| Compound | Space group | Case | Theory | Remark | Result |
|---|---|---|---|---|---|
| GeSiO4 | P2_1, monoclinic | (001) face, thickness t = 21.1 Å | revPBE+D3(BJ) | doubtful: it includes the strain energy of another functional's geometry | surface energy σ 1.54 J/m² |
| tungsten disulfide (WS2) | - | neutral vacancy on the sulfur sublattice (V(S)) in a sheet, W-rich limit, 36-atom supercell | PBEsol | doubtful: it includes the strain energy of another functional's geometry | ΔEf 1.98 eV |
| LiBO2 | P21/c | neutral O vacancy (4-fold site), 32-atom cell | PBEsol | - | mean outward displacement of first-shell atoms from the defect site -0.121 Å; largest displacement magnitude among host-lattice atoms 0.125 Å |
| ZrTiSi2 | Pmc2_1, orthorhombic | (010) face, thickness t = 10.3 Å | LDA | - | density of states N(E) averaged over approximately EF ± 0.2 eV 0.722 states/eV per atom |